First-principles data

anti-CdI2-type dititanium oxide was studied in GFN1-xTB (tight binding), where its softest optical mode frequency at q = 0 (negative if unstable) equals 155.8 cm⁻¹.
Ba2Sr2Cu [P4/mmm] was studied in PBEsol, where its softest optical mode frequency at q = 0 (negative if unstable) equals 41.26 cm⁻¹, its 300 K lattice-scattering resistivity in the basal plane equals 56.52 uOhm cm, its c-axis ρe-ph at 300 K equals 63.49 uOhm cm, its electron-phonon coupling strength λ equals 0.261 and its mean free path of electrons at 300 K equals 6.009 nm.